Calculated properties

wurtzite AlN, C–Mg complex (C(N)–Mg(Al)), charge -1, spin 1/2, about C3v symmetry, nucleus: Al with 4 N at 1.86 to 1.91 Å, 4.92 Å from the atom with the most spin, mean of 3 alike by PBEsol on HSE06 geometries (remark: the isotropic part lacks core polarization) → isotropic ²⁷Al HFCC 2.11 MHz, ²⁷Al anisotropic hyperfine constant b (A∥ = a + 2b) 0.59 MHz